Computed values

[r²SCAN+D3(BJ)] cadmium mercury sulfide (CdHg₂S₃) (space group C2, monoclinic), Zn_{Hg}, 1 in 8: substitution energy = -0.79 eV
[r²SCAN] AgSSb (space group Pnma, orthorhombic), O_{S}, 1 in 8: substitution energy = -0.43 eV
[PET-OMat-S (machine-learned potential)] SrB6 (space group Pm-3m), K substituting for Sr, 1 in 8: substitution energy = 2.49 eV
[PET-OMat-S (machine-learned potential)] Ge₂N₂O (space group Cm, monoclinic), Zn_{Ge}, 1 in 12: substitution energy = 3.97 eV
[GGA-PBEsol] Ti4AuZn (space group P4/mmm), W substituting for Ti (next to 8 Ti and 4 Zn), 1 in 16: substitution energy = 1.05 eV
[HSE] intermetallic Ni₂AgCuIn₈ (space group P422, tetragonal), Co_{Ni} (site 2 of 2), 1 in 4 (remark: doubtful: it includes the strain energy of another functional's geometry): substitution energy = 1.20 eV
[optB88-vdW] intermetallic Mg₂ZrPt₉ (space group P4/mmm, tetragonal), Pd_{Pt} (site 1 of 4), 1 in 18 (remark: doubtful: it includes the strain energy of another functional's geometry): substitution energy = 0.23 eV
[r²SCAN] intermetallic VAgGa (space group P4/nmm, tetragonal), Ta_{V}, 1 in 8: substitution energy = 0.48 eV
[vdW-DF2] HgSe₃TeZn₃ (space group P3m1, trigonal), Br_{Te}, 1 in 4 (remark: doubtful: it includes the strain energy of another functional's geometry): substitution energy = -1.01 eV
[SevenNet-l3i5 (machine-learned potential)] Al₅As₃InSb₃ (space group P3m1, trigonal), Si_{In}, 1 in 4: substitution energy = 0.72 eV
[GGA-PBEsol] As₄In₇P₂Sb (space group Cm, monoclinic), Pb_{In} (site 7 of 7), 1 in 21 (remark: doubtful): substitution energy = 1.11 eV
[HSE] intermetallic Au₉CuIn₂ (space group P4/mmm, tetragonal), Ni_{Au} (site 3 of 4), 1 in 18: substitution energy = 0.19 eV
[PET-OMat-S+D3(BJ) (machine-learned potential)] barium strontium zirconium oxide (BaSr₃Zr₄O₁₂) (space group Pm, monoclinic), Sn_{Zr} (site 1 of 2), 1 in 8: substitution energy = 5.10 eV
[LDA] Ga2PAs (space group P1), Ge substituting for Ga (site 3 of 4), under +2% of biaxial strain in the (010) plane ({110} on the underlying cubic axes), 1 in 16 (remark: doubtful: it includes the strain energy of another functional's geometry): substitution energy = 1.38 eV
[r²SCAN] intermetallic Co₅NiAg₂ (space group Cm, monoclinic), Pt_{Ag} (next to 2 Ag and 11 Co), 1 in 6 (remark: doubtful: it includes the strain energy of another functional's geometry): substitution energy = -1.29 eV
[r²SCAN] intermetallic Ba₂Mg₄GaSn₃ (space group C222, orthorhombic), Cd_{Mg} (site 2 of 3), 1 in 12: substitution energy = 0.24 eV
[r²SCAN+SOC] strontium palladium copper antimonide (Sr₂PdCu₄Sb₃) (space group C222, orthorhombic), Bi_{Sb} (4-fold site), 1 in 9 (remark: doubtful: it includes the strain energy of another functional's geometry): substitution energy = 0.67 eV
[GGA-PBEsol] lanthanum nickel nitride (La₂NiN₂) (space group I4/mmm, tetragonal), C_{N}, 1 in 10: substitution energy = 2.94 eV
[LDA] gallium phosphide (GaP), Re_{Ga}, 1 in 16 (remark: doubtful: it includes the strain energy of another functional's geometry): substitution energy = 2.51 eV
[AM05] hafnium zinc nitride (Hf₃Zn₃N) (space group Fd-3m, cubic), Al_{Zn} (12-fold site), 1 in 12 (remark: doubtful: it includes the strain energy of another functional's geometry): substitution energy = -0.31 eV
[optB88-vdW] antiperovskite InNTi₃, Si_{Ti}, 1 in 24 (remark: doubtful: it includes the strain energy of another functional's geometry): substitution energy = 2.87 eV
[LDA] orthorhombic perovskite BaO₃Ti, Ru_{Ti}, 1 in 6 (remark: doubtful: it includes the strain energy of another functional's geometry): substitution energy = 6.56 eV
[r²SCAN] Ge₅Si₇ (space group P2, monoclinic), Bi_{Ge} (site 1 of 3), 1 in 10: substitution energy = 1.60 eV
[vdW-DF-cx] AgCu₂PS₄ (space group I-42m, tetragonal), Hg_{Cu}, 1 in 8 (remark: doubtful: it includes the strain energy of another functional's geometry): substitution energy = 1.88 eV